{"compound": "Zr2CoNi", "space_group": "P21/m", "method": "PET-OMat-S (machine-learned potential)", "shear modulus (Hill average) [GPa]": 32.05, "Young's modulus (Hill average) [GPa]": 89.35, "Poisson's ratio (Hill average)": 0.394, "longitudinal speed of sound in a polycrystal [km/s]": 4.917, "transverse speed of sound in a polycrystal [km/s]": 2.058, "elastic Debye temperature [K]": 272.5}
{"compound": "PdZrWSe6", "space_group": "Cm", "method": "r²SCAN+D3(BJ)", "computed band gap [eV]": 0.0}
{"compound": "WTiC2", "space_group": "Pmm2", "system": "substitutional Zr on the Ti site, on 1 of 8 sublattice sites", "method": "PBEsol", "density of states within about 0.4 eV of the Fermi level [states/eV per atom]": 0.732}
{"compound": "(100)-oriented SrTcO3 surface", "space_group": "C2/m", "system": "thickness t = 18.2 Å", "method": "r²SCAN+D3(BJ)-ATM", "surface energy [J/m²]": 0.6}
{"compound": "Zr2RhPt3Si4", "space_group": "P-4m2", "system": "neutral Si vacancy (site 3 of 3), 40-atom cell, from the pure elements", "method": "MS-B86bl", "remark": "doubtful: it includes the strain energy of another functional's geometry", "formation energy [eV]": 3.5}
{"compound": "(11-20)-oriented Ti4InSbN2 surface", "space_group": "P-6m2", "system": "thickness t = 4.7 Å", "method": "PBEsol", "surface energy [J/m²]": 1.7}
{"compound": "zeta-Cu10Sn3", "space_group": "P63/m", "method": "r²SCAN-L", "density of states within about 0.4 eV of the Fermi level [states/eV per atom]": 0.225}
{"compound": "Ta7Se12", "space_group": "C2/m", "system": "isolated sheet, 1 monolayer", "method": "rev-vdW-DF2", "density of states within about 0.2 eV of the Fermi level [states/eV per atom]": 0.489}
{"compound": "(100)-oriented Ca2Rh surface", "space_group": "I4/mcm", "system": "thickness t = 10.4 Å", "method": "r2SCAN", "mean distance to the nearest neighbour [Å]": 2.765, "distance between the film's outermost nuclei [Å]": 9.420, "shortest distance between two atoms [Å]": 2.709}
{"compound": "beta-GaSe", "space_group": "P63/mmc", "system": "Fe substituting for Se, 1 in 16", "method": "r²SCAN+rVV10", "remark": "doubtful: it includes the strain energy of another functional's geometry", "substitution energy [eV]": 4.3}
{"compound": "Co2PtAl4", "space_group": "C2/m", "method": "PBEsol", "density of states within about 0.4 eV of the Fermi level [states/eV per atom]": 0.420, "energy of mixing from Pt3Al4 and Co3Al4 in the R-3m structure [meV/atom]": 0.851}
{"compound": "Sn2Ge5", "space_group": "P-1", "system": "neutral Sn vacancy (next to 2 Ge and 2 Sn), Sn-rich limit, 28-atom supercell", "method": "HSE06", "remark": "doubtful: it includes the strain energy of another functional's geometry", "formation energy [eV]": 2.3}
{"compound": "BaHf2O5", "space_group": "C2/m", "system": "substitutional Pb on the Ba site (12-fold site), on 1 of 6 sublattice sites", "method": "MS1", "remark": "doubtful: it includes the strain energy of another functional's geometry", "substitution energy [eV]": 4.7}
{"compound": "ordered Sc0.625Al0.375N", "space_group": "P4mm", "system": "neutral Sc vacancy (site 1 of 4), 32-atom simulation cell", "method": "r2SCAN", "remark": "doubtful: the moment doesn't fit the electron count, so bands are partly filled on this k-mesh", "net spin moment of the cell [μB]": 1.276, "largest spin moment on one atom [μB]": 0.167}
{"compound": "chalcopyrite CuGaSe2", "method": "DD-RSH-CAM", "computed widest gap near the Fermi level [eV]": 1.755, "computed gap between filled and empty levels [eV]": 1.755, "lab value": "band gap 1.68 eV (bulk)"}
{"compound": "TiTaCo2", "space_group": "P4/mmm", "method": "PBEsol", "elastic constant C13 [GPa]": 168.2, "elastic constant C33 [GPa]": 338.3, "elastic constant C44 [GPa]": 85.92, "Poisson's ratio (Hill average)": 0.341, "longitudinal speed of sound in a polycrystal [km/s]": 5.473, "transverse speed of sound in a polycrystal [km/s]": 2.686}